DFT results

With TASK, we obtain for VSe in P63/mmc (+2% biaxial strain in the (0001) plane) (remark: not the ground state) a density of states within about 0.2 eV of the Fermi level of 0.249 states/eV per atom, a mean Fermi velocity of 1.621 10⁵ m/s, a spin polarisation near the Fermi level of 100 % and a largest spin moment on one atom of 2.797 μB.
With DFT-HSE06, we obtain for Sr3Zn in P4/mmm, tetragonal a density of states within about 0.2 eV of the Fermi level of 0.619 states/eV per atom and a mean Fermi velocity of 5.450 10⁵ m/s.
Calculations on NiAl5 in P-3m1, trigonal with WC yield a density of states within about 0.2 eV of the Fermi level of 0.398 states/eV per atom.
Calculations on TaNb4 in I4/m, tetragonal with LAK yield a density of states within about 0.2 eV of the Fermi level of 1.364 states/eV per atom.
With r2SCAN+rVV10, we obtain for YIrFeB2 in I-4m2 a density of states within about 0.2 eV of the Fermi level of 0.371 states/eV per atom.
Calculations on Y3IrAl3SnGe in P-6, hexagonal (-1.5% uniaxial strain along [11-20]) with DFT-r2SCAN yield a density of states within about 0.2 eV of the Fermi level of 0.246 states/eV per atom, an energy relative to the unstrained cell of 1.897 meV/atom and a uniaxial stress, positive in tension of -1.983 GPa.
Calculations on NiCo4Pd in P3m1, trigonal with DFT (LDA) yield a density of states within about 0.2 eV of the Fermi level of 0.878 states/eV per atom, a spin polarisation near the Fermi level of -61.46 % and a largest spin moment on one atom of 1.761 μB.
Calculations on Mo3GeSi5 in I4mm, tetragonal (+1% biaxial strain in the (110) plane) with DFT-PBEsol yield a density of states within about 0.2 eV of the Fermi level of 0.102 states/eV per atom, an energy relative to the unstrained cell of 4.335 meV/atom and a mean in-plane stress, positive in tension of 5.079 GPa.
Calculations on Au5Pt in P-62m, hexagonal with r2SCAN-L yield a density of states within about 0.2 eV of the Fermi level of 0.328 states/eV per atom.
With DFT-PBEsol, we obtain for MnCo3Pd in Imm2, orthorhombic (-1.2% biaxial strain in the (010) plane) (remark: doubtful) a density of states within about 0.2 eV of the Fermi level of 1.307 states/eV per atom, a spin polarisation near the Fermi level of -26.74 %, a largest spin moment on one atom of 1.481 μB, an energy relative to the unstrained cell of 3.132 meV/atom and a mean in-plane stress, positive in tension of -3.600 GPa.
With DFT-r2SCAN, we obtain for YNiIn in P-62m (+2% biaxial strain in the (10-10) plane) a density of states within about 0.2 eV of the Fermi level of 0.764 states/eV per atom and a mean in-plane stress, positive in tension of 2.492 GPa.
With DFT-PBEsol, we obtain for PtCoO2 in R-3m, rhombohedral (+3.38% shear strain between [1-100] and [0001]) a density of states within about 0.2 eV of the Fermi level of 0.179 states/eV per atom, a mean Fermi velocity of 6.186 10⁵ m/s, an energy relative to the unstrained cell of 3.045 meV/atom and a shear stress of 2.860 GPa.